Computed values

| Compound | Symmetry | Theory | Top edge of the filled d states [eV] |
|---|---|---|---|
| Pt6La5 | Cmmm, No. 65 | r²SCAN | -0.32 |
| Ga2ZnPt5 | Cmmm, No. 65 | r²SCAN | -1.30 |